First-principles data

diamond cubic elemental silicon, interstitial O atom complexed with S at a substitutional site (O(i)–S(Si)), charge +1, spin 1/2, about C1 symmetry, nucleus: Si with 4 Si at 2.35 to 2.36 Å, 5.75 Å from the atom with the most spin; DD-PBE0 on HSE06 geometries; N↑ − N↓ in the atom's Voronoi cell: 0.018 electrons
4H-carborundum, Ni substituting for Si (Ni(Si)), 4H polytype, charge -2, spin 1, on the hexagonal site of Si, about C3v symmetry, nucleus: C with 4 Si at 1.87 to 1.90 Å, 4.77 Å from the atom with the most spin, mean of 6 alike; r²SCAN on HSE06 geometries; N↑ − N↓ in the atom's Voronoi cell: 0.016 electrons